Calculated properties

4H-SiC/SiO2 heterostructure formed on the polar faces (model no. 2), O atom (bonded to 1 C at 1.46 Å and 1 Si at 1.63 Å with an angle of 128°; 0.7 Å into the amorphous SiO2 from the interface at the C face (000-1) of 4H-SiC) in a stack | r2SCAN ΔSCF on HSE06 geometries (remark: atoms' shifts narrowly missed their lab check; one small model of the interface) | O 1s binding energy shift relative to the average inside the amorphous SiO2: -0.38 eV
amorphous oxide with a metal composition of In:Ga:Zn = 2:1:1, O atom (neighbours Zn at 1.94 Å (which has 3 O), Zn at 1.96 Å (4 O), In at 2.16 Å (3 O), In at 2.17 Å (5 O); 2.89 Å from the defect) at an O vacancy holding one H (charge -1; as H on metal; the missing O was bonded to 3 In and 1 Zn; nearest metals Zn at 1.8 Å, In at 2.2 Å, In at 2.7 Å, In at 2.8 Å and In at 3.4 Å) | LAK ΔSCF on r2SCAN geometries (remark: not checked against measurements; a learned potential made the glass; it may ionize in a larger cell; metals trap two of the electrons, and in HSE06 such forms are almost never as stable as charge +1; without the cell's charged background, about 0.2 eV higher per unit of positive charge) | O 1s core-level binding energy shift relative to the O average in the defect-free film: 0.20 eV
alpha-quartz silicon dioxide (space group P3_221, #154), B_{Si}-Li_{i}, charge 0, atom: O with 1 B at 1.52 Å, 1 Si at 1.61 Å and 1 Li at 1.87 Å, 1.5 Å from the defect | r2SCAN ΔSCF (remark: such values missed their lab check) | O 1s binding energy shift with respect to the pristine bulk: -0.63 eV | O 1s initial-state CLS vs. defect-free bulk: -0.48 eV | final-state contribution to the O 1s core-level shift relative to the perfect crystal: -0.15 eV
low-density a-InGaZnO4 model with ρ = 5.24 g·cm⁻³, O atom (of a hydroxyl; neighbours Ga at 1.85 Å (which has 4 O), In at 2.18 Å (5 O); H at 0.992 Å; 0.99 Å from the defect) at interstitial H (charge -1; as a hydroxyl; nearest metals Ga at 2.5 Å, In at 2.6 Å, Zn at 2.8 Å, In at 3.0 Å and In at 3.1 Å) | LAK ΔSCF on r2SCAN geometries (remark: a learned potential made the glass; metals trap two of the electrons, and in HSE06 such forms are almost never as stable as charge +1; without the cell's charged background, about 0.2 eV higher per unit of positive charge) | O 1s core-level binding energy shift relative to the O average in the defect-free film: 0.95 eV